First-principles data

We ran PBE on tetragonal Bi2Ta3NbGe4Sb2 (I4mm, tetragonal) (remark: doubtful: it includes the strain energy of another functional's geometry) and found that its energy of mixing from BiNb2Ge2Sb and BiTa2Ge2Sb in the P4mm structure is -2.898 meV/atom.